Computed values

1. ScAgHfS4 (Imma), -1% uniaxial strain along [010]: r²SCAN calculated bandgap energy 1.0 eV
2. monoclinic Sn₂NbSe₅S (Cm): MS-PBEl density of electronic states g(E) within roughly 0.2 eV on either side of the Fermi level 0.207 states/eV per atom